Simulation summary

Q: What does r2SCAN+rVV10 give for an inhibitor layer of (dimethylamino)trimethylsilane (bound by SiMe3(NMe2) + H* → SiC3H9* + C2H7N) on Cu<sub>2</sub>O(100) with bridging OH at an areal density of 5.6/nm², standing in for copper's native oxide (1.43 nm² cell, 0.7 molecules per nm²)?
A: The mean surface-adsorbate Si-O bond length is 1.65 Å, the average Bader partial charge of the largest surface-bound fragment of a molecule is 0.82 e and the change in the cell's dipole moment from the uninhibited surface (positive if its positive end points outward) is 0.09 e Å.

Q: What does r2SCAN+rVV10 give for an inhibitor layer of (dimethylamino)trimethylsilane (bound by SiMe3(NMe2) + H* → SiC3H9* + C2H7N) on amorphous Al<sub>2</sub>O<sub>3</sub> with 7.2 OH per 100 Å² of surface (1.11 nm² cell, 0.9 molecules per nm²) (remark: one patch of a glass that a learned potential made; the slab has a lower form)?
A: The mean surface-adsorbate Si-O bond length is 1.61 Å, the average Bader partial charge of the largest surface-bound fragment of a molecule is 0.83 e and the change in the cell's dipole moment from the uninhibited surface (positive if its positive end points outward) is -0.05 e Å.

Task: estimate the r2SCAN+rVV10 result for a full inhibitor layer of (dimethylamino)trimethylsilane (bound by SiMe3(NMe2) + H* → SiC3H9* + C2H7N) on monoclinic ZrO<sub>2</sub>(-111), hydroxylated (4.5 bridging OH per nm²) (1.33 nm² cell, 3.0 molecules per nm²).
Answer: mean surface-adsorbate Si-O bond length 1.64 Å, average Bader partial charge of the largest surface-bound fragment of a molecule 0.83 e and change in the cell's dipole moment from the uninhibited surface (positive if its positive end points outward) 0.15 e Å

Task: estimate the r2SCAN+rVV10 result for an inhibitor layer of (diethylamino)trimethylsilane (bound by SiMe3(NEt2) + H* → SiC3H9* + C4H11N) on amorphous HfO<sub>2</sub> with 6.7 OH per 100 Å² of surface (1.19 nm² cell, 0.8 molecules per nm²) (remark: one patch of a glass that a learned potential made).
Answer: mean surface-adsorbate Si-O bond length 1.63 Å, average Bader partial charge of the largest surface-bound fragment of a molecule 0.84 e and change in the cell's dipole moment from the uninhibited surface (positive if its positive end points outward) 0.00 e Å

Q: What does r2SCAN+rVV10 give for a full inhibitor layer of tris(dimethylamino)(methyl)silane (bound by SiMe(NMe2)3 + H* → SiC5H15N2* + C2H7N) on methylated amorphous SiO<sub>2</sub> as a model for SiOCH, with 2.8 Si–CH<sub>3</sub> nm⁻² and 1.4 OH nm⁻² (1.45 nm² cell, 0.7 molecules per nm²) (remark: another form might fill its gaps; one patch of a glass that a learned potential made; the slab may have a lower form)?
A: The mean surface-adsorbate Si-O bond length is 1.64 Å, the average Bader partial charge of the largest surface-bound fragment of a molecule is 0.87 e and the change in the cell's dipole moment from the uninhibited surface (positive if its positive end points outward) is 0.15 e Å.

Q: What does r2SCAN+rVV10 give for a full inhibitor layer of (dimethylamino)trimethylsilane (bound by SiMe3(NMe2) + H* → SiC3H9* + C2H7N) on (OH + H)/Si(100)-(2×1) (1 OH and 1 H per dimer, all OH on the same side of the row) (1.18 nm² cell, 3.4 molecules per nm²)?
A: The mean surface-adsorbate Si-O bond length is 1.66 Å, the average Bader partial charge of the largest surface-bound fragment of a molecule is 0.84 e and the change in the cell's dipole moment from the uninhibited surface (positive if its positive end points outward) is 0.23 e Å.